Ta9VO25 (I-4), electrons by r2SCAN + SOC → thermopower at 600 K for a doping level of 1e+18 cm⁻³ -655 μV/K, thermopower at 600 K for a doping level of 1e+19 cm⁻³ -457 μV/K, thermopower at 600 K for a doping level of 1e+20 cm⁻³ -256 μV/K, thermopower at 600 K for a doping level of 1e+21 cm⁻³ -58 μV/K